tungsten molybdenum carbide (WMoC) (space group I-4m2) / DFT-PBEsol / electronic density of states near the Fermi level (within about 0.2 eV): 0.403 states/eV per atom / isotropic shear modulus μ (Hill approximation): 190.3 GPa / polycrystalline Young's modulus (Hill): 475.8 GPa / C11: 712.4 GPa / C12: 113.5 GPa / C13: 175.5 GPa
calcium antimonide (Ca2Sb) (space group I4/mmm) / PET-OMAD-S (machine-learned potential) (remark: without LO-TO splitting) / highest Γ-point phonon frequency: 224 cm⁻¹